Formula, Space group, Method, Remark, Unit-cell parameter a [angstrom], Cell length c [angstrom]
GeBi2Se4, R-3m, rev-vdW-DF2, doubtful, 3.936, 40.18